Computed values

Compound	System	Theory	Average Sb–host bond length for Sb in the sixth atomic layer [Å]
bare InN(0001)-2×2 surface with In adatoms	neutral Sb atom on N's site, 1.30 nm² cell	r2SCAN+rVV10	2.76